formula & case & functional & avg. NN distance r$_{NN}$ [angstrom] & minimum first-shell coordination distance d$_{min}$ of S [angstrom] & distance from sulfur to the furthest atom in its first coordination sphere [angstrom] \\
\hline
wittichenite Cu$_3$BiS$_3$ & (100) biaxial strain, ε$_∥$ = -3.6%, ε$_⊥$ = 0 & DFT (PBE) & 2.296 & 2.238 & 2.620 \\